DFT (LDA) run on GaAlIn3P5 (Cm) finished: enthalpy of formation = -0.33 eV per atom
DFT-PBE run on In2CO (P3m1) finished: enthalpy of formation = -0.07 eV per atom
DFT (LDA) run on 1T-SnSSe, 2D sheet, 1 layer (remark: doubtful: it includes the strain energy of another functional's geometry) finished: enthalpy of formation = -0.36 eV per atom
PET-OMat-S (machine-learned potential) run on CrGe2Se2S (Immm) finished: enthalpy of formation = -0.21 eV per atom
SevenNet-0 (machine-learned potential) run on PbSiGe6 (Amm2) finished: enthalpy of formation = 0.10 eV per atom
DFT-PBE run on Cr2Ti2HfZrN6 (C2) finished: enthalpy of formation = -1.29 eV per atom
DFT-PBEsol run on TaTiGe2Si2 (F222) finished: enthalpy of formation = -0.50 eV per atom
DFT (LDA) run on WSnSe4 (Imma) (remark: doubtful: it includes the strain energy of another functional's geometry) finished: enthalpy of formation = -0.27 eV per atom